Computed values

1. Ag3SbO4 (P4122): evGW0 from r2SCAN evGW0 direct band gap 1.73 eV